First-principles data

MoZr2TiSi8 in Amm2 (on the lattice of HfZr2TiSi8) was studied in WC, where its near-Fermi-level density of states (DOS, window half-width ≈ 0.4 eV) equals 0.477 states/eV per atom.
Within r²SCAN, Fe in I4/mmm, no. 139 (-3% biaxial strain in the (100) plane) is found to have a near-Fermi-level density of states (DOS, window half-width ≈ 0.4 eV) of 1.081 states/eV per atom and a largest local spin magnetic moment μ_spin of 2.356 μ_B. Experiment gives unstrained Fe (γ (fcc), Fm-3m) an ordered moment of 0.7 μB (for Fe, approximate, metastable γ-Fe at low temperature).
Within GGA-PBE, spinel-type LiNiO2 is found to have a near-Fermi-level density of states (DOS, window half-width ≈ 0.4 eV) of 0.521 states/eV per atom, a spin polarisation in the vicinity of the Fermi level of 96.51 %, a largest local spin magnetic moment μ_spin of 0.771 μ_B and an E − E(R-3m ordering) of 0.197 meV/atom.
Within MS2, klockmannite CuSe (+2.4% uniaxial strain along [0001], other dimensions held) is found to have a near-Fermi-level density of states (DOS, window half-width ≈ 0.4 eV) of 0.333 states/eV per atom.
Mo6C5 in C2/m, no. 12 (+1.6% biaxial strain in the (001) plane, other dimensions held) was studied in LAK, where its near-Fermi-level density of states (DOS, window half-width ≈ 0.4 eV) equals 0.581 states/eV per atom, its energy relative to the unstrained structure equals 7.312 meV/atom and its average in-plane normal stress (+ tensile, − compressive) equals 5.973 GPa.
Within r2SCAN+rVV10, Hf3VS8 in P2/m, no. 10 is found to have a near-Fermi-level density of states (DOS, window half-width ≈ 0.4 eV) of 0.224 states/eV per atom, a spin polarisation in the vicinity of the Fermi level of 79.68 % and a largest local spin magnetic moment μ_spin of 1.263 μ_B.
Ti4S2Se3Te3 in P3m1, no. 156 was studied in r2SCAN+rVV10+SOC, where its near-Fermi-level density of states (DOS, window half-width ≈ 0.4 eV) equals 0.539 states/eV per atom.
Si8GeCSn6 in Cm (+2.4% uniaxial strain along [001]) was studied in r²SCAN, where its near-Fermi-level density of states (DOS, window half-width ≈ 0.4 eV) equals 0.178 states/eV per atom.
Within GGA-PBEsol, Mo6Co7 in R-3m, no. 166 (-0.8% biaxial strain in the (0001) plane) is found to have a near-Fermi-level density of states (DOS, window half-width ≈ 0.4 eV) of 1.171 states/eV per atom, a spin polarisation in the vicinity of the Fermi level of -4.15 %, a largest local spin magnetic moment μ_spin of 0.846 μ_B, an energy relative to the unstrained structure of 3.205 meV/atom and an average in-plane normal stress (+ tensile, − compressive) of -4.877 GPa.
Co2SiO4 in Fd-3m was studied in GGA-PBE, where its near-Fermi-level density of states (DOS, window half-width ≈ 0.4 eV) equals 0.595 states/eV per atom, its spin polarisation in the vicinity of the Fermi level equals -97.95 % and its largest local spin magnetic moment μ_spin equals 2.593 μ_B. As measured, Co2SiO4 (Pnma) has an ordered moment of 3.9 μB (for Co, 4.2 K, Co1 (4a) site, neutron diffraction).
Within GGA-PBEsol, InAu3O2 in Pmma, no. 51 (remark: doubtful: the average over energy may be far from the value at the Fermi level itself, and can even change the other way) is found to have a near-Fermi-level density of states (DOS, window half-width ≈ 0.4 eV) of 0.193 states/eV per atom.
FePt2Ni9 in Cmmm, no. 65 was studied in GGA-PBEsol, where its near-Fermi-level density of states (DOS, window half-width ≈ 0.4 eV) equals 1.275 states/eV per atom, its spin polarisation in the vicinity of the Fermi level equals -59.09 % and its largest local spin magnetic moment μ_spin equals 2.938 μ_B.
Within GGA-PBEsol, SnSi2 in Cm (on the lattice of GeSi2) is found to have a near-Fermi-level density of states (DOS, window half-width ≈ 0.4 eV) of 0.082 states/eV per atom, a modulus of rigidity (Hill average) of 24.75 GPa and an E_Hill of 68.67 GPa.
Within GGA-PBEsol, GeSi5C5Sn in Cm, no. 8 (+2.4% shear strain between [100] and [010]) is found to have a near-Fermi-level density of states (DOS, window half-width ≈ 0.4 eV) of 0.094 states/eV per atom, an energy relative to the unstrained structure of 1.953 meV/atom and a τ_shear of 2.132 GPa.
Fe3IrNi2B6 in Amm2, no. 38 was studied in GGA-PBE, where its near-Fermi-level density of states (DOS, window half-width ≈ 0.4 eV) equals 0.483 states/eV per atom, its spin polarisation in the vicinity of the Fermi level equals -10.76 % and its largest local spin magnetic moment μ_spin equals 1.202 μ_B.
W2CrOsO12 in Imm2, no. 44 was studied in BLYP, where its near-Fermi-level density of states (DOS, window half-width ≈ 0.4 eV) equals 0.316 states/eV per atom.
Sn2Si6C7Ge in P3m1, no. 156 (-3% biaxial strain in the (0001) plane) was studied in GGA-PBEsol, where its near-Fermi-level density of states (DOS, window half-width ≈ 0.4 eV) equals 0.153 states/eV per atom, its energy relative to the unstrained structure equals 1.997 meV/atom and its average in-plane normal stress (+ tensile, − compressive) equals -1.051 GPa.
TiTa8AlC6 in P-6m2 was studied in PW91, where its near-Fermi-level density of states (DOS, window half-width ≈ 0.4 eV) equals 0.453 states/eV per atom, its spin polarisation in the vicinity of the Fermi level equals 4.49 % and its largest local spin magnetic moment μ_spin equals 0.392 μ_B.
Within LDA, WTi3O8 in Cm, no. 8 is found to have a near-Fermi-level density of states (DOS, window half-width ≈ 0.4 eV) of 0.216 states/eV per atom.
Within r²SCAN, RuCoSn2 in P6/mmm is found to have a near-Fermi-level density of states (DOS, window half-width ≈ 0.4 eV) of 0.736 states/eV per atom, a spin polarisation in the vicinity of the Fermi level of -40.46 % and a largest local spin magnetic moment μ_spin of 1.116 μ_B.
Ta3FeS6 in P6322 (no spin) was studied in PW91, where its near-Fermi-level density of states (DOS, window half-width ≈ 0.4 eV) equals 0.396 states/eV per atom.
Ta6CAsN4 in Pm, no. 6 (+3% uniaxial strain along [100]) was studied in GGA-PBE, where its near-Fermi-level density of states (DOS, window half-width ≈ 0.4 eV) equals 0.211 states/eV per atom, its energy relative to the unstrained structure equals 8.604 meV/atom and its uniaxial stress (tension positive) equals 6.964 GPa.
Within PBE+D3(BJ), Pt2SSe3 in P2/m, no. 10 (-3% uniaxial strain along [010]) (remark: doubtful: the average over energy may be far from the value at the Fermi level itself, and can even change the other way) is found to have a near-Fermi-level density of states (DOS, window half-width ≈ 0.4 eV) of 0.226 states/eV per atom.
Within GGA-PBE, Ba3SrSi8 in Cmmm (+1.6% biaxial strain in the (001) plane) is found to have a near-Fermi-level density of states (DOS, window half-width ≈ 0.4 eV) of 0.466 states/eV per atom.